Compound & Space group & observed & Theory & Result \\
\hline
Ca₃As₄ & P2₁/c, no. 14 & - & r²SCAN & ρ_calc 4.04 g/cc; E_compound − E_competing phases 19 meV/atom; cohesive energy E_c 3.63 eV/atom \\
cubic Cs3Sb & Fm-3m & density = 4.4 g/cm³ (cubic) & PBE & ρ_calc 4.25 g/cc; E_compound − E_competing phases 31 meV/atom; cohesive energy E_c 1.55 eV/atom \\
Bi4TaO8Cl & P4/mmm & - & r²SCAN & ρ_calc 9.26 g/cc; E_compound − E_competing phases 67 meV/atom; cohesive energy E_c 4.70 eV/atom \\
U2ReIr & Pmm2 & - & r²SCAN & ρ_calc 19.36 g/cc; cohesive energy E_c 6.63 eV/atom; DOS at E_F 0.758 per eV per atom \\
NbOsAs & Pnma, no. 62 & - & PBE & ρ_calc 12.57 g/cc; E_compound − E_competing phases 231 meV/atom; cohesive energy E_c 6.35 eV/atom; DOS at E_F 0.38 per eV per atom \\
CaFeVO₅ & P-1, no. 2 & - & r²SCAN+U & ρ_calc 3.84 g/cc; E_compound − E_competing phases 31 meV/atom \\
KMnBiTe & Cmmm, no. 65 & - & PBE & ρ_calc 5.44 g/cc; E_compound − E_competing phases 178 meV/atom; cohesive energy E_c 2.75 eV/atom; DOS at E_F 0.27 per eV per atom \\
CoTi₂O₄ & C2/m, no. 12 & - & r²SCAN+U & ρ_calc 4.65 g/cc; E_compound − E_competing phases 193 meV/atom \\
Pb & Fm-3m & density = 11.3 g/cm³ (fc cubic, 293 K), cohesive energy = 2.03 eV per atom (298 K) & r²SCAN & ρ_calc 11.03 g/cc; E_compound − E_competing phases -1 meV/atom; cohesive energy E_c 2.82 eV/atom; DOS at E_F 0.49 per eV per atom \\
MnRuF₈ & C222₁, no. 20 & - & r²SCAN+U & ρ_calc 3.29 g/cc; E_compound − E_competing phases 85 meV/atom \\
MnCN₂ & P6₃/mmc, no. 194 & - & r²SCAN & ρ_calc 3.48 g/cc; E_compound − E_competing phases -12 meV/atom; cohesive energy E_c 5.41 eV/atom \\
MnTe & F-43m, no. 216 & MnTe (P63/mmc): cohesive energy = 585 kJ/mol (heats of formation); MnTe (hexagonal, P63/mmc): density = 6 g/cm³ (298 K) & r²SCAN & ρ_calc 4.82 g/cc; E_compound − E_competing phases -150 meV/atom; cohesive energy E_c 3.34 eV/atom \\
Mn₂PtO₆ & P4₂/mnm, no. 136 & - & r²SCAN+U & ρ_calc 7.57 g/cc; E_compound − E_competing phases 6 meV/atom \\
RbNaSe & Pnma, no. 62 & - & r²SCAN+rVV10 & ρ_calc 3.54 g/cc; cohesive energy E_c 2.86 eV/atom \\
LiTlO2 & I-42d & - & r²SCAN & ρ_calc 7.39 g/cc; cohesive energy E_c 3.57 eV/atom \\
Fe2Co & Cmmm & - & r²SCAN & ρ_calc 8.26 g/cc; E_compound − E_competing phases 2 meV/atom; cohesive energy E_c 4.85 eV/atom; DOS at E_F 0.38 per eV per atom \\
CsHgFeF₆ & F-43m, no. 216 & - & r²SCAN+U & ρ_calc 5.34 g/cc \\
NaLaAu₂ & Cmcm, no. 63 & - & PBE & ρ_calc 8.94 g/cc; E_compound − E_competing phases 54 meV/atom; cohesive energy E_c 3.43 eV/atom; DOS at E_F 0.62 per eV per atom \\
Sc₄Os₂TlGa & I4/mmm, no. 139 & - & r²SCAN & ρ_calc 9.27 g/cc; cohesive energy E_c 5.21 eV/atom; DOS at E_F 0.30 per eV per atom \\
CeOF & P4/nmm, no. 129 & - & r²SCAN & ρ_calc 6.23 g/cc; E_compound − E_competing phases -49 meV/atom; cohesive energy E_c 6.65 eV/atom \\
Ba₂PbTeO₆ & R-3, no. 148 & - & r²SCAN & ρ_calc 7.21 g/cc; E_compound − E_competing phases -23 meV/atom; cohesive energy E_c 4.73 eV/atom \\
HgMoF3 & Pm-3m & - & r²SCAN+U & ρ_calc 7.69 g/cc; E_compound − E_competing phases 223 meV/atom \\
BaHgCdSb2 & Pnma & - & r²SCAN & ρ_calc 7.20 g/cc; E_compound − E_competing phases 35 meV/atom; cohesive energy E_c 2.32 eV/atom; DOS at E_F 0.041 per eV per atom \\
Se₆Br₃Cl & P1, no. 1 & - & r²SCAN+D4 & ρ_calc 4.25 g/cc; E_compound − E_competing phases 20 meV/atom \\